First-principles data

amorphous InGaZnO4 (cooled at 3 K/ps), O atom (bonded to 1 In, 1 Ga and 1 Zn; 3.08 Å from the defect) at an O vacancy (charge +2; the missing O was bonded to 2 In and 2 Ga; nearest metals Ga at 2.0 Å, Ga at 2.3 Å, In at 2.5 Å, In at 2.5 Å and Ga at 3.0 Å)
functional: r2SCAN
remark: not checked against measurements; a learned potential made the glass; without the cell's charged background, about 0.2 eV higher per unit of positive charge; with the core hole its sign may differ
initial-state ΔBE(O 1s) vs. the O mean in the defect-free film: 0.07 eV
defect-induced initial-state shift in the O 1s binding energy of the same atom: 0.11 eV